We ran r²SCAN on Fe3CoGa [Cm] and found that its net magnetic moment μ is 1.91 μB/atom.